{"formula": "Co2PtAl3", "sg": "P-3m1", "xc": "r2SCAN meta-GGA", "crystallographic density D_x [g/cm3]": 8.65, "E_hull (compound itself excluded from the hull) [meV per atom]": 10, "atomisation energy per atom [eV atom⁻¹]": 5.04, "total density of states (TDOS) at E_F [per eV per atom]": 0.22}
{"formula": "2H-WSeS", "xc": "r²SCAN+rVV10", "E_f [eV atom⁻¹]": -0.8}
{"formula": "ordered Mg0.25Zn0.75O", "sg": "P-43m", "case": "temperature: 300, grain: 20", "xc": "r2SCAN meta-GGA", "κ_L along the highest-κ direction at 300 K (r2SCAN, BTE) [W/m·K]": 34.48, "κ_L (avg., isotopically pure, 300 K, r2SCAN-BTE) [W/m·K]": 37.33, "fractional four-phonon contribution to the inverse lifetime of heat-carrying phonons at 300 K from Boltzmann transport theory at the r2SCAN level [%]": 8.9, "Λ at κ_cum/κ_L = 0.5 (r2SCAN phonon BTE, 300 K) [nm]": 153.0, "κ_L along a at 300 K (BTE, r2SCAN) [W/m·K]": 34.48, "lattice thermal cond. κ_latt ∥ b (T = 300 K, r2SCAN, Boltzmann eq.) [W/m·K]": 34.48}
{"formula": "ZrTaCN", "sg": "P4/mmm", "xc": "r2SCAN meta-GGA", "crystallographic density D_x [g/cm3]": 10.68, "E_hull (compound itself excluded from the hull) [meV per atom]": 88, "atomisation energy per atom [eV atom⁻¹]": 7.72, "total density of states (TDOS) at E_F [per eV per atom]": 0.32}
{"formula": "Ca3Si8P14", "sg": "P21/c", "xc": "HSE06 hybrid DFT", "calculated band gap E_g [eV]": 1.5}
{"formula": "Al2Si7C7N2", "sg": "P3m1", "xc": "r2SCAN meta-GGA", "magnetization M [Bohr magnetons per atom]": 0.0}
{"formula": "BaHfInP3", "sg": "Cmcm", "xc": "HSE06 hybrid DFT", "calculated band gap E_g [eV]": 0.2}
{"formula": "Mg6SeS5", "sg": "P-4m2", "xc": "HSE06 hybrid DFT", "magnetization M [Bohr magnetons per atom]": 0.0}